First-principles data

We ran HSE06 on r2SCAN+rVV10 geometries on a free-standing (100) film of 6 cation layers cut from monoclinic (P21/c) ZrO2 (at -1.5% biaxial strain, bare) (remark: this method missed its lab check; the k-mesh can miss a band edge) and found that its depth of the bulk valence band maximum below the average of the two surface vacuum levels is 8.47 eV.
When a vacuum-separated Hf0.5Zr0.5O2 (111) slab containing 2 cation planes and constructed from the nonpolar orthorhombic structure (space group Pbcn) (indexed on a 4.9 × 5.7 × 5.2 Å cell, Hf and Zr in alternate planes, bare) is calculated with HSE06 on r2SCAN+rVV10 geometries (remark: not checked against measurements; the film left that phase as it relaxed, and what it became depends on the search; the k-mesh can miss a band edge), the energy from the valence band maximum to the vacuum level (average of both surfaces) is 7.89 eV, the EA (average of both surfaces) is 2.24 eV and the computed band gap Eg (counting any surface states) is 5.65 eV.
When a free-standing (111) slab of polar orthorhombic (Pca21) HfO2 with 5 cation layers (polar axis c, at +3% biaxial strain, bare) is calculated with one-shot HSE06 on r2SCAN+rVV10 orbitals and geometries (remark: this method missed its lab check; the k-mesh can miss a band edge), the ionisation potential from the bulk valence band maximum at the positively polarised face is 7.48 eV and the ionisation energy from the bulk band edge (polarisation's negative face) is 8.29 eV.
We ran r2SCAN+rVV10 on a freestanding anatase (I41/amd) TiO2 (001) slab with 6 cation layers (2×2 cell, with 1 × (O replaced by 2 Cl) on each face per 57 Å² cell) (remark: not checked against measurements; the k-mesh can miss a band edge) and found that its energy from the valence band maximum to the vacuum level (average of both surfaces) is 7.47 eV, its EA (average of both surfaces) is 5.94 eV and its computed band gap Eg (counting any surface states) is 1.54 eV.
When a freestanding (100)-oriented rutile SnO2 (P42/mnm) film 4 cation layers thick (bare) is calculated with one-shot HSE06 on r2SCAN+rVV10 orbitals and geometries (remark: not checked against measurements; the k-mesh can miss a band edge), the energy from the valence band maximum to the vacuum level (average of both surfaces) is 9.20 eV.